Simulation summary

Formula, Symmetry, System, Theory, Result
MgGeO3, R32, -1.2% biaxial strain in the (0001) plane, DFT (PBEsol), strain perpendicular to the (0001) plane 0.703 %
Al6PAs3Sb2, "P3m1, trigonal", "(10-10) in-plane biaxial strain of +1.6%, no out-of-plane cell relaxation", HSE06@PBE, computed minimum vertical band gap 0.827 eV